Task: estimate the r²SCAN-D4//ωB97X-D3(BJ) result for gas-phase dissociative attachment (e + Fe(C₆H₆)(C₄H₆) → C₆H₆ + Fe(C₄H₆)⁻) (ligand: butadiene) (remark: not checked against measurements; the double hybrid and the other functionals disagree; a ground state's spin is unsure).
Answer: thermochemical threshold energy at 0 K 1.82 eV

Task: estimate the B2GP-PLYP-D3(BJ)//ωB97X-D3(BJ) result for the ionizing electron–Cr(C₆H₆)(CO)₂ collision in the gas phase that yields the Cr(C₆H₆)(CO) cation, a neutral CO fragment and 2 free electrons (remark: not checked against measurements; a ground state's spin is unsure; spin-contaminated).
Answer: thermochemical threshold energy at 0 K 6.55 eV

Q: What does CCSD(T)//ωB97X-D3(BJ) give for the gas-phase dissociative ionization e⁻ + SiMe3(NHtBu) → SiMe3⁺ + NHtBu + 2 e⁻ (remark: not checked against measurements)?
A: The thermochemical threshold energy at 0 K is 10.66 eV.

Q: What does B2GP-PLYP-D3(BJ)//ωB97X-D3(BJ) give for the gas-phase dissociative ionization e⁻ + TeCl(NEt2) → TeCl + NEt2⁺ (rearranged) + 2 e⁻ (remark: not checked against measurements)?
A: The thermochemical threshold energy at 0 K is 7.08 eV.

Q: What does CCSD(T)//ωB97X-D3(BJ) give for the reaction FeI₂(CO)₂(g) + e⁻ → FeI(CO)₂⁻(g) + I(g) (remark: not checked against measurements; a large triples correction; a ground state's spin is unsure)?
A: The thermochemical threshold energy at 0 K is -0.20 eV.

Task: estimate the PBE0-D3(BJ)//ωB97X-D3(BJ) result for the gas-phase dissociative electron attachment e⁻ + Ti(OMe)4(SMe2) → Ti(OMe)4⁻ + Me2S (remark: not checked against measurements).
Answer: thermochemical threshold energy at 0 K -0.01 eV

Q: What does CCSD(T)//ωB97X-D3(BJ) give for the gas-phase dissociative ionization e⁻ + CrO2H(NMe2) → CrO2H + NMe2⁺ (rearranged) + 2 e⁻ (remark: not checked against measurements; some of this molecule's thresholds have a large triples correction)?
A: The thermochemical threshold energy at 0 K is 9.54 eV.

Q: What does r²SCAN-D4//ωB97X-D3(BJ) give for the gas-phase ion-pair formation e⁻ + BMe3(thf) → BMe2(thf)⁺ + CH3⁻ + e⁻ (thf: tetrahydrofuran) (remark: not checked against measurements)?
A: The thermochemical threshold energy at 0 K is 7.95 eV.

Task: estimate the CCSD(T)//ωB97X-D3(BJ) result for the gas-phase dissociative electron attachment e⁻ + SbCl2(OSiMe3) → SbCl(OSiMe3) + Cl⁻ (remark: not checked against measurements).
Answer: thermochemical threshold energy at 0 K 0.01 eV

Q: What does ωB97M-V//ωB97X-D3(BJ) give for the gas-phase dissociative electron attachment e⁻ + TiH(vinyl)3 → Ti(vinyl)3⁻ (rearranged) + H (remark: not checked against measurements; unsure, as CCSD(T) disagrees; a ground state's spin is unsure)?
A: The thermochemical threshold energy at 0 K is 1.75 eV.

Q: What does CCSD(T)//ωB97X-D3(BJ) give for the gas-phase dissociative ionization e⁻ + YCl2(NMe2) → YCl(NMe2) + Cl⁺ + 2 e⁻ (remark: not checked against measurements)?
A: The thermochemical threshold energy at 0 K is 18.30 eV.

Task: estimate the ωB97M-V//ωB97X-D3(BJ) result for neutral THF loss from gaseous CoCl₂(thf) upon electron attachment to give CoCl₂⁻ (thf: tetrahydrofuran) (remark: not checked against measurements).
Answer: thermochemical threshold energy at 0 K -1.53 eV